DFT results

## CrCoIrPdPtZn3 in P4mm
r2SCAN results
net spin moment: 0.00 μ_B/atom

## BiPtRhIrO6 in No. 5
r2SCAN results
net spin moment: 0.00 μ_B/atom

## Ru2Pd3Sb5 in No. 31
r²SCAN+rVV10 results
net spin moment: 0.00 μ_B/atom

## Co2Al9 in No. 14
r2SCAN results
net spin moment: 0.00 μ_B/atom

## MnTe6O13 in R-3
r²SCAN+U results
net spin moment: 0.00 μ_B/atom

## In7Si in No. 6
r2SCAN results
net spin moment: 0.00 μ_B/atom

## CrWO4 in No. 109
HSE06 results
net spin moment: 0.67 μ_B/atom

## TiCoNi2Sb4 in No. 164
r²SCAN+rVV10 results
remark: the magnetic order is undecided
net spin moment: 0.00 μ_B/atom

## Sc3Sn4B in P2221
r2SCAN results
net spin moment: 0.00 μ_B/atom

## ReMnGe2 in C2/m
r2SCAN results
net spin moment: 0.00 μ_B/atom

## YC3N5 in No. 8
r²SCAN+rVV10 results
net spin moment: 0.00 μ_B/atom

## Sr2CoPd6 in Fm-3m
r2SCAN results
remark: the magnetic order is undecided
net spin moment: 0.00 μ_B/atom

## ordered ZnTe0.5Se0.5 in No. 160
r²SCAN+rVV10 results
net spin moment: 0.00 μ_B/atom

## Cu4I3Br in I-42m
r2SCAN results
net spin moment: 0.00 μ_B/atom

## MgB2C2 in No. 58
r²SCANh results
net spin moment: 0.00 μ_B/atom

## HfGeAs2 in No. 36
r²SCAN+rVV10 results
net spin moment: 0.00 μ_B/atom